Task: estimate the DFT (PBEsol) result for Ba3SeO6 in R-3 (remark: doubtful).
Answer: harmonic average of the effective mass of holes over crystal directions 3.652 m_e

Task: estimate the rVV10 result for C22H14N2 in P21/c, No. 14 (1 GPa) (remark: doubtful).
Answer: harmonic average of the effective mass of holes over crystal directions 2.030 m_e

Q: What does DFT (r2SCAN) give for chalcopyrite CuAlSe2 (+1% uniaxial deformation along [001])?
A: The harmonic average of the effective mass of holes over crystal directions is 0.492 m_e, the strain energy E_s is 0.354 meV atom⁻¹ and the applied uniaxial stress (σ > 0 for tension) is 0.560 GPa.

Task: estimate the OFR2 result for Ga1 In1 Na2 Se4 in I-4, No. 82.
Answer: harmonic average of the effective mass of holes over crystal directions 0.534 m_e